First-principles data

Cu$_2$WTe$_4$ in No. 50, V$_{\mathrm{Cu}}$[0], Cu-rich growth conditions by r2SCAN+rVV10 -> defect formation enthalpy ΔH$_f$ 1.05 eV
Bi$_4$Co$_6$O$_{19}$ in No. 197, V$_{\mathrm{O}}$[0], O-rich growth conditions by r²SCAN -> defect formation enthalpy ΔH$_f$ -0.03 eV
Y$_5$TaWO$_{12}$ in No. 2, V$_{\mathrm{W}}$[0], W-rich growth conditions by r²SCAN -> defect formation enthalpy ΔH$_f$ -0.67 eV
MnRu$_3$Ga$_4$ in No. 166, V$_{\mathrm{Mn}}$[0], Mn-rich growth conditions by r²SCAN -> defect formation enthalpy ΔH$_f$ 0.87 eV